DFT results

Crystal & Case & Theory & Remark & Lattice thermal conductivity (T = 300 K, boundary mean free path Λ_b = 20 nm) [W m-1 K-1] & Lattice thermal conductivity (T = 300 K, boundary mean free path Λ_b = 100 nm) [W m-1 K-1] & Lattice thermal conductivity (T = 300 K, boundary mean free path Λ_b = 1000 nm) [W m-1 K-1] \\
\hline
zinc-blende GaSb & C substitutional on Ga, charge +1, no free-carrier scattering, 1e20 defects/cm³ & HSE06 (partly with r2SCAN force constants) + T-matrix and Boltzmann transport & the same calculation in r2SCAN missed its lab check on dopants that give free carriers; the defect's scattering is probably a little low & 3.82 & 8.25 & 17.4 \\
4H-SiC & Mn substitutional on C, 4H polytype, quasi-cubic (k) C site, charge +2, 3 unpaired electrons, Mn relaxed off the site, like an interstitial beside a vacancy, no free-carrier scattering, 1e20 defects/cm³, averaged over directions & HSE06 (partly with r2SCAN force constants) + T-matrix and Boltzmann transport & the same calculation in r2SCAN missed its lab check on dopants that give free carriers; the defect's scattering is probably a little low; leaves out scattering by the defect's spin or reorientation; from a small supercell, whose images affect the defect strongly & 21.7 & 39.8 & 63.8 \\